compound	system	functional	remark	result
gaseous PdOCl	name: chlorooxopalladium	G0W0@ωB97X-D3(BJ)//ωB97X-D3(BJ)	not checked against measurements	vertical ionization energy from occupied level 13 (counted from the HOMO, degenerate levels as one) 24.0 eV; vertical ionization energy from occupied level 14 (counted from the HOMO, degenerate levels as one) 28.2 eV; vertical ionization energy from occupied level 15 (counted from the HOMO, degenerate levels as one) 31.5 eV
gaseous guan	name: the neutral radical of the N,N'-diisopropyl-2-dimethylamidoguanidinato ligand	G0W0@ωB97X-D3(BJ)//ωB97X-D3(BJ)	not checked against measurements	vertical ionization energy from occupied level 13 (counted from the HOMO, degenerate levels as one) 13.9 eV; vertical ionization energy from occupied level 14 (counted from the HOMO, degenerate levels as one) 13.9 eV; vertical ionization energy from occupied level 15 (counted from the HOMO, degenerate levels as one) 14.4 eV; vertical ionization energy from occupied level 16 (counted from the HOMO, degenerate levels as one) 14.7 eV; vertical ionization energy from occupied level 17 (counted from the HOMO, degenerate levels as one) 15.1 eV; vertical ionization energy from occupied level 18 (counted from the HOMO, degenerate levels as one) 15.4 eV
gaseous InMe(NMe2)	name: (dimethylamido)(methyl)indium	G0W0@ωB97X-D3(BJ)//ωB97X-D3(BJ)	not checked against measurements	vertical ionization energy from occupied level 13 (counted from the HOMO, degenerate levels as one) 19.4 eV; vertical ionization energy from occupied level 14 (counted from the HOMO, degenerate levels as one) 21.6 eV; vertical ionization energy from occupied level 15 (counted from the HOMO, degenerate levels as one) 22.4 eV; vertical ionization energy from occupied level 16 (counted from the HOMO, degenerate levels as one) 23.9 eV; vertical ionization energy from occupied level 17 (counted from the HOMO, degenerate levels as one) 26.9 eV
gaseous Ir(NMe2)2	name: bis(dimethylamido)iridium	G0W0@ωB97X-D3(BJ)//ωB97X-D3(BJ)	not checked against measurements	vertical ionization energy from occupied level 13 (counted from the HOMO, degenerate levels as one) 15.1 eV; vertical ionization energy from occupied level 14 (counted from the HOMO, degenerate levels as one) 15.5 eV; vertical ionization energy from occupied level 15 (counted from the HOMO, degenerate levels as one) 15.6 eV; vertical ionization energy from occupied level 16 (counted from the HOMO, degenerate levels as one) 16.3 eV; vertical ionization energy from occupied level 17 (counted from the HOMO, degenerate levels as one) 19.9 eV; vertical ionization energy from occupied level 18 (counted from the HOMO, degenerate levels as one) 20.4 eV
gaseous IrCl(CO)	name: carbonylchloroiridium	G0W0@ωB97X-D3(BJ)//ωB97X-D3(BJ)	not checked against measurements	vertical ionization energy from occupied level 13 (counted from the HOMO, degenerate levels as one) 19.8 eV; vertical ionization energy from occupied level 14 (counted from the HOMO, degenerate levels as one) 23.8 eV; vertical ionization energy from occupied level 15 (counted from the HOMO, degenerate levels as one) 35.4 eV
gaseous Si(OMe)2(OtBu)	name: (tert-butoxo)dimethoxosilicon	G0W0@ωB97X-D3(BJ)//ωB97X-D3(BJ)	not checked against measurements	vertical ionization energy from occupied level 13 (counted from the HOMO, degenerate levels as one) 15.6 eV; vertical ionization energy from occupied level 14 (counted from the HOMO, degenerate levels as one) 15.8 eV; vertical ionization energy from occupied level 15 (counted from the HOMO, degenerate levels as one) 16.4 eV; vertical ionization energy from occupied level 16 (counted from the HOMO, degenerate levels as one) 17.4 eV; vertical ionization energy from occupied level 17 (counted from the HOMO, degenerate levels as one) 19.2 eV; vertical ionization energy from occupied level 18 (counted from the HOMO, degenerate levels as one) 22.4 eV
gaseous P(NEt2)2(OH)	name: bis(diethylamino)(hydroxy)phosphine	G0W0@ωB97X-D3(BJ)//ωB97X-D3(BJ)	-	vertical ionization energy from occupied level 13 (counted from the HOMO, degenerate levels as one) 14.5 eV; vertical ionization energy from occupied level 14 (counted from the HOMO, degenerate levels as one) 14.8 eV; vertical ionization energy from occupied level 15 (counted from the HOMO, degenerate levels as one) 15.3 eV; vertical ionization energy from occupied level 16 (counted from the HOMO, degenerate levels as one) 15.9 eV; vertical ionization energy from occupied level 17 (counted from the HOMO, degenerate levels as one) 16.5 eV; vertical ionization energy from occupied level 18 (counted from the HOMO, degenerate levels as one) 16.9 eV
gaseous Ta(NEt)Cl3	name: trichloro(ethylimido)tantalum	G0W0@ωB97X-D3(BJ)//ωB97X-D3(BJ)	not checked against measurements	vertical ionization energy from occupied level 13 (counted from the HOMO, degenerate levels as one) 24.8 eV; vertical ionization energy from occupied level 14 (counted from the HOMO, degenerate levels as one) 26.7 eV
gaseous InMeF	name: fluoro(methyl)indium	G0W0@ωB97X-D3(BJ)//ωB97X-D3(BJ)	not checked against measurements	vertical ionization energy from occupied level 13 (counted from the HOMO, degenerate levels as one) 33.6 eV
gaseous As(NH2)(NHtBu)2	name: aminobis(tert-butylamino)arsine	G0W0@ωB97X-D3(BJ)//ωB97X-D3(BJ)	-	vertical ionization energy from occupied level 13 (counted from the HOMO, degenerate levels as one) 15.1 eV; vertical ionization energy from occupied level 14 (counted from the HOMO, degenerate levels as one) 15.4 eV; vertical ionization energy from occupied level 15 (counted from the HOMO, degenerate levels as one) 16.1 eV; vertical ionization energy from occupied level 16 (counted from the HOMO, degenerate levels as one) 16.1 eV; vertical ionization energy from occupied level 17 (counted from the HOMO, degenerate levels as one) 17.8 eV; vertical ionization energy from occupied level 18 (counted from the HOMO, degenerate levels as one) 18.2 eV
gaseous WCl2(OH)	name: dichloro(hydroxo)tungsten	G0W0@ωB97X-D3(BJ)//ωB97X-D3(BJ)	not checked against measurements	vertical ionization energy from occupied level 13 (counted from the HOMO, degenerate levels as one) 14.2 eV; vertical ionization energy from occupied level 14 (counted from the HOMO, degenerate levels as one) 17.8 eV; vertical ionization energy from occupied level 15 (counted from the HOMO, degenerate levels as one) 24.7 eV; vertical ionization energy from occupied level 16 (counted from the HOMO, degenerate levels as one) 31.4 eV
gaseous Pd(acac)2	name: bis(acetylacetonato)palladium	G0W0@ωB97X-D3(BJ)//ωB97X-D3(BJ)	not checked against measurements	vertical ionization energy from occupied level 13 (counted from the HOMO, degenerate levels as one) 13.1 eV; vertical ionization energy from occupied level 14 (counted from the HOMO, degenerate levels as one) 13.5 eV; vertical ionization energy from occupied level 15 (counted from the HOMO, degenerate levels as one) 13.7 eV; vertical ionization energy from occupied level 16 (counted from the HOMO, degenerate levels as one) 14.2 eV; vertical ionization energy from occupied level 17 (counted from the HOMO, degenerate levels as one) 14.3 eV; vertical ionization energy from occupied level 18 (counted from the HOMO, degenerate levels as one) 14.3 eV
gaseous SeOF	name: fluorooxoselenium	G0W0@ωB97X-D3(BJ)//ωB97X-D3(BJ)	not checked against measurements	vertical ionization energy from occupied level 13 (counted from the HOMO, degenerate levels as one) 31.9 eV; vertical ionization energy from occupied level 14 (counted from the HOMO, degenerate levels as one) 37.2 eV
gaseous phenol	-	G0W0@ωB97X-D3(BJ)//ωB97X-D3(BJ)	not checked against measurements	vertical ionization energy from occupied level 13 (counted from the HOMO, degenerate levels as one) 20.4 eV; vertical ionization energy from occupied level 14 (counted from the HOMO, degenerate levels as one) 23.5 eV; vertical ionization energy from occupied level 15 (counted from the HOMO, degenerate levels as one) 26.4 eV; vertical ionization energy from occupied level 16 (counted from the HOMO, degenerate levels as one) 32.8 eV
gaseous Rh(NMe2)2	name: bis(dimethylamido)rhodium	G0W0@ωB97X-D3(BJ)//ωB97X-D3(BJ)	not checked against measurements	vertical ionization energy from occupied level 13 (counted from the HOMO, degenerate levels as one) 13.0 eV; vertical ionization energy from occupied level 14 (counted from the HOMO, degenerate levels as one) 13.7 eV; vertical ionization energy from occupied level 15 (counted from the HOMO, degenerate levels as one) 14.9 eV; vertical ionization energy from occupied level 16 (counted from the HOMO, degenerate levels as one) 15.3 eV; vertical ionization energy from occupied level 17 (counted from the HOMO, degenerate levels as one) 15.4 eV; vertical ionization energy from occupied level 18 (counted from the HOMO, degenerate levels as one) 15.9 eV
gaseous Ru(Me-amd)	name: (N,N'-dimethylacetamidinato)ruthenium	G0W0@ωB97X-D3(BJ)//ωB97X-D3(BJ)	not checked against measurements; a ground state's spin is unsure	vertical ionization energy from occupied level 13 (counted from the HOMO, degenerate levels as one) 11.4 eV; vertical ionization energy from occupied level 14 (counted from the HOMO, degenerate levels as one) 11.5 eV; vertical ionization energy from occupied level 15 (counted from the HOMO, degenerate levels as one) 13.2 eV; vertical ionization energy from occupied level 16 (counted from the HOMO, degenerate levels as one) 13.6 eV; vertical ionization energy from occupied level 17 (counted from the HOMO, degenerate levels as one) 14.0 eV; vertical ionization energy from occupied level 18 (counted from the HOMO, degenerate levels as one) 14.3 eV